Simulation summary

1. tetragonal PbTiO3 [P4mm], neutral O vacancy (next to 1 Ti), 30-atom cell: DFT-LDA computed width of the largest electronic gap close to E_F 1.218 eV, computed occupied-unoccupied gap 0.176 eV